With RPBE//rev-vdW-DF2, we obtain for Cl transfer from adsorbed Al(N(CH3)2)Cl to the Al-terminated γ-TiAl(110) surface leaving adsorbed Al(N(CH3)2) (remark: this method puts whole depositions too far uphill) a ΔrE for separately adsorbed species of 0.84 eV.